SiGe (P-6m2)
functional: Tersoff (force field)
lowest q = 0 optical phonon frequency ν_opt (minus sign if imaginary): 84.63 cm^-1

NaLuO2 (P63/mmc), under 4 GPa pressure
functional: r²SCAN
relative volume variation: -3.802 %

barium orthothiosilicate (P21/m)
functional: r²SCAN
formation enthalpy: -1.92 eV atom⁻¹

CuAu-ordered GaAlN2
functional: PET-OMat-S (machine-learned potential)
atomic volume: 11.2 A^3/atom

NaClF2 (P63/mmc)
functional: HSE
calculated electronic band gap: 4.42 eV

KMgPCl6 (P312), +3.6% isotropic strain within the (10-10) plane
functional: r²SCAN
calculated electronic band gap: 3.45 eV

Ga2O3 (R3m), on the lattice of Al2O3
functional: GGA-PBEsol
calculated min. direct gap: 3.070 eV
observed: unstrained Ga2O3 (β, C2/m): smallest direct gap 4.9 eV (ARPES)

Cu2CdTiS2Se2 (Fmm2)
functional: GGA-PBEsol
lowest q = 0 optical phonon frequency ν_opt (minus sign if imaginary): 49.42 cm^-1

Lu3C (Immm)
functional: r²SCAN
polycrystalline transverse sound velocity: 2.166 km s⁻¹
Debye characteristic temperature from elastic data: 251.7 K

Ca2Sn3PbTe6 (C2)
functional: LDA
hole effective mass (harmonic mean over directions): 0.090 m_0
formation energy referenced to the Immm phases of CaPb2Te3 and CaSn2Te3: 0.231 meV per atom

LaSi2TaO8 (I-4m2)
functional: GGA-PBEsol
VRH shear modulus G: 71.48 GPa
isotropic Young's modulus in the Voigt–Reuss–Hill (VRH) scheme: 191.0 GPa
C11: 356.2 GPa
C12: 52.26 GPa
C13: 128.3 GPa

Ta2CuAl5 (P4/mmm)
functional: EAM (force field)
atomic volume: 16.1 A^3/atom

GaAl2P2Sb (I-4m2)
functional: PET-OMat-S (machine-learned potential)
formation enthalpy: -0.34 eV atom⁻¹

Cd4HgSTe4 (R3m)
functional: r²SCAN
remark: without LO-TO splitting
highest phonon wavenumber at q = 0 (without LO–TO splitting): 265 cm^-1

YMgAl4 (F-43m)
functional: HISS
DOS within ~0.2 eV of E_F: 0.488 states/eV per atom

CdB2SiO6 (R-3), in the CdB2GeO6 lattice
functional: G0W0+BSE
n(589 nm) with excitonic effects: 1.822

TiTa2Ru (I4/mmm)
functional: PET-MAD-S 1.6 (machine-learned potential)
formation enthalpy: -0.35 eV atom⁻¹

Ba2STe (P4/mmm)
functional: HSE
calculated min. direct gap: 2.531 eV

ilmenite-type nickel titanium trioxide, uniaxial strain ∥ [0001]: -1.5%
functional: SevenNet-l3i5 (machine-learned potential)
remark: not the ground state
lowest q = 0 optical phonon frequency ν_opt (minus sign if imaginary): 170.2 cm^-1

LaMg2Cu2 (I4/mmm)
functional: optB88-vdW
atomic volume: 20.9 A^3/atom

La6Sn2ON (Fm-3m)
functional: HSE
DOS within ~0.4 eV of E_F: 0.647 states/eV per atom
VRH shear modulus G: 42.81 GPa
isotropic Young's modulus in the Voigt–Reuss–Hill (VRH) scheme: 107.9 GPa
maximum zone-centre phonon frequency ω_max of the modelled cell: 360.2 cm^-1
formation energy referenced to the Pm-3m phases of La3SnO and La3SnN: -15.92 meV per atom
Poisson's ratio ν_H in the Hill approximation: 0.260

Nb10CoIr (C2/m)
functional: MACE-MPA-0 (machine-learned potential)
atomic volume: 17.2 A^3/atom

K2PtSeS (C2/c)
functional: PET-OMat-S (machine-learned potential)
atomic volume: 26.7 A^3/atom

LiMgLaPd2 (I-4m2), uniaxial strain ∥ [100]: +0.8%
functional: vdW-DF-cx
DOS within ~0.2 eV of E_F: 0.482 states/eV per atom
strain energy: 0.217 meV per atom
stress along the uniaxial loading direction (positive for tension): 0.464 GPa

LaNi2Si (Pmmn)
functional: PET-OMat-S (machine-learned potential)
formation enthalpy: -0.66 eV atom⁻¹

AcOH (R-3m)
functional: MACE-MPA-0 (machine-learned potential)
formation enthalpy: -2.22 eV atom⁻¹

TiSnPt2Se8 (P2/m)
functional: HISS
calculated min. direct gap: 1.067 eV

CdSnPAs (I212121), -2% biaxial strain in the (100) plane
functional: N12
atomic volume: 25.8 A^3/atom

chalcopyrite silver gallium ditelluride, sheared by +2.4% between the [100] and [001] axes
functional: r²SCAN
remark: without LO-TO splitting
highest phonon wavenumber at q = 0 (without LO–TO splitting): 202 cm^-1

ZrSi2CGe2 (Imm2), -3% isotropic strain within the (100) plane
functional: v2-sregTM
DOS within ~0.2 eV of E_F: 0.331 states/eV per atom

Ag2InBiCl6 (R3)
functional: LAK
calculated electronic band gap: 3.15 eV

Zr4AgAl3 (Pmmm)
functional: HSE
calculated electronic band gap: 0.00 eV